Simulation summary

formula & space group & system & theory & result \\
\hline
B2O3 & No. 61 & temperature: 300, bands: hse06, carriers: electrons, doping: 19 & perturbation theory (r²SCAN) & ε_∞ used in AMSET 2.9 \\
ZrPtGe & No. 216 & - & r2SCAN meta-GGA & bulk elastic modulus 157 GPa \\
GeO2 & C2/m & (100) surface & r2SCAN meta-GGA & specific surface energy 0.90 J m⁻² \\
TiGeWO6 & P1 & - & r²SCANh & volume per atom 11.8 Å3/atom \\
LiRu2SnGe2 & No. 194 & - & a learned potential, on a structure that the potential relaxed and DFT didn't & volume of the MLFF-optimized structure without DFT optimization 15.37 Å3/atom; E_f (MLIP energy and geometry, not DFT-relaxed) -0.188 eV per atom; ΔE_MLIP vs. competing phases (MLIP-relaxed, not DFT-relaxed) 174 meV per atom \\
LaPb3O & No. 129 & - & r2SCAN meta-GGA & net magnetic moment μ 0.00 μB per atom \\
CsHo2Te3 & No. 160 & - & DFT (PBEsol) & shear modulus of elasticity 20 GPa; Young's modulus of elasticity 52 GPa \\
Hf5TaC6 & No. 12 & - & r2SCAN meta-GGA & formation energy -1.05 eV per atom \\